amorphous Si3N4 surface with 4.3 NH2 nm⁻² and 4.3 NH nm⁻², MoO2Cl2 adsorbed on a full inhibitor layer of butyltrihydroxysilane (bound by Si(nBu)(OH)3 + NH2* → SiC4H11O3* + NH3; 3.4 per nm²), 1.16 nm² surface unit cell by r²SCAN+rVV10 (remark: one patch of a glass that a learned potential made; the slab has a lower form) => shortest Cl–H distance between the molecule and an inhibitor (Cl in the molecule, H in the inhibitor) 2.44 Å, shortest Mo–O distance between the molecule and an inhibitor (Mo in the molecule, O in the inhibitor) 2.25 Å, height of the precursor Mo atom above the topmost heavy atom of the undisturbed layer -1.9 Å, net Bader charge of the adsorbed molecule -0.08 e